Computed values

hexagonal TaLiO₂ (space group #194) was studied in r²SCAN, where its E_coh with spin-orbit coupling equals 6.27 eV/atom.
NbNi6Ga (space group P4/mmm) was studied in r²SCAN, where its density of states at the Fermi level equals 0.18 per eV per atom.